Computed values

[DFT-r2SCAN] RhMgEu (P6̄2m): europium 5d density of states at the Fermi energy per eV per europium atom = 0.44, europium 4f density of states at the Fermi energy per eV per europium atom = 1.87, rhodium 4d density of states at the Fermi energy per eV per rhodium atom = 0.47
[DFT-r2SCAN] BaAu2GaAl (I-4m2): resistivity–mean free path product along the worst axis = 24.5 ×10⁻¹⁶ Ω m²
[DFT-r2SCAN] V₂Nb₂TiB₆ (Cmmm): E_form = -0.90 eV atom⁻¹
[DFT-r2SCAN] Y3Pd7Ga4 (C2/m): perceptual lightness L* = 79, color coordinate a* = 1, b* value = 4, C* (CIELAB color) = 4
[r²SCAN+rVV10] Rb₈O₅ (C2/m): avg. Bader vol. (Rb) = 30.0 Å^3, avg. Bader vol. (O) = 22.0 Å^3
[DFT-r2SCAN] AlFeCrTi (F4̄3m): volume = 13.3 Å^3/atom
[DFT-r2SCAN] Ti6SiC4 (Cmcm): minimum titanium–carbon bond distance d_min = 2.06 angstrom, minimum titanium–silicon bond distance d_min = 2.54 angstrom
[DFT-r2SCAN] Na6MgF8 (Fm-3m): calculated band gap = 7.39 eV
[DFT-r2SCAN] Fe₂AgSr₂N₃ (C2/c): 11 component of the elastic stiffness tensor in Voigt notation = 117 GPa, 12 component of the elastic stiffness tensor in Voigt notation = 44.0 GPa, 13 component of the elastic stiffness tensor in Voigt notation = 67.6 GPa, 22 component of the elastic stiffness tensor in Voigt notation = 169 GPa, 23 component of the elastic stiffness tensor in Voigt notation = 50.2 GPa, 33 component of the elastic stiffness tensor in Voigt notation = 130 GPa
[DFT-r2SCAN] HfV2Pd9 (P4/mmm): highest spin moment in any atom-centred sphere = 1.87 μ_B
[r²SCAN+rVV10] C₄H₂₀B₂₀Te₄ (P1̄): 2p orbital population per C atom (occupied states) = 3.0, occupied C 2p band centre relative to the VBM = -6.68 eV, 1s orbital population per H atom (occupied states) = 0.9, occupied H 1s band centre relative to the VBM = -4.03 eV, 2p orbital population per B atom (occupied states) = 2.3, occupied B 2p band centre relative to the VBM = -4.49 eV
[r²SCAN+rVV10] CdTl₂KBr₅ (Cmc2₁): occupied Cd 4d band centre relative to the VBM = -7.64 eV, 4p orbital population per Br atom (occupied states) = 5.5, occupied Br 4p band centre relative to the VBM = -1.71 eV
[r²SCAN+U+rVV10] MoRb₂Br₂F₄ (I4/mmm): paramagnetic Curie temperature θp = -0.65 K
[r²SCAN+U] Fe₂Ca₃Ge₃O₁₂ (Ia3̄d): bulk modulus divided by modulus of rigidity = 1.85, vl = 7.31 km s⁻¹, transverse speed of sound = 4.10 km s⁻¹, average sound speed v_avg = 4.56 km s⁻¹, Debye temp. = 598 K, minimum lattice thermal conductivity κ_min = 1.7 W/(m K)
[DFT-r2SCAN] ordered Sr₀.₅Ca₀.₅OHCl (P3m1): calculated Eg^dir = 5.88 eV
[DFT-r2SCAN] bcc elemental iron (Im3̄m): reflectance at 450 nm = 47 %, reflectance at 550 nm = 51 %, reflectance at 633 nm = 52 %, reflectance at 650 nm = 52 %